Calculated properties

HSEsol predicts that the intermetallic La₃RuIn(10-10) surface [P6₃/mmc] (6.5 Å thick) has a calculated band gap of 0.00 eV. r2SCAN+SOC predicts that the intermetallic Zr₃Ti₂Ag(101) surface [P4/mmm] (11.9 Å thick) has a work function of 3.54 eV. DFT-PBEsol predicts that the intermetallic Au₃Al₂(100) surface [Pnma] (11.9 Å thick) has a density of states within about 0.2 eV of the Fermi level of 0.356 states/eV per atom. DFT-r2SCAN predicts that a neutral vacant Fe site (VFe) (site 1 of 3) in intermetallic Fe₃Pt₂Ni₃ [Pmmm] (cell size N_atoms = 32) has a mean outward shift of the defect site's first shell of neighbours of -0.034 Å and a largest shift of a host atom of 0.108 Å.